ωB97M-V//ωB97X-D3(BJ) gives the reaction W(CO)$_4$(N$_2$)(g) + e⁻ → W(CO)$_3$(N$_2$)⁺(g) + CO(g) + 2e⁻ (remark: not checked against measurements; far from the other functionals) a thermochemical onset at 0 K of 9.41 eV.